Simulation summary

## CsSrVF6 (space group Imma)
r²SCAN+U results
average QTAIM atomic volume of Cs: 36.1 Å^3
average QTAIM atomic volume of Sr: 17.0 Å^3
average QTAIM atomic volume of V: 7.9 Å^3
average QTAIM atomic volume of F: 16.1 Å^3

## La2Ir3Ga5 (space group Ibam)
r²SCAN results
real permittivity ε′ at 633 nm: 3.6
imaginary part of the dielectric function at 633 nm: 16

## Rb2Cu2VTe4 (space group C222)
r²SCAN+rVV10 results
ρλ product along the least favorable axis: 398 ×10⁻¹⁶ Ω m²
current spin polarisation P: 100 %

## Cu2NiS3 (space group Cc)
r²SCAN results
shortest Ni–S bond length: 2.17 angstrom
shortest Cu–S bond length: 2.24 angstrom